YNbO3 (space group Pbcn) | DFT (r2SCAN) | volume 13 Å³/atom
Ti3C (space group P63/mmc) | DFT (r2SCAN) | formation energy -0.5 eV/atom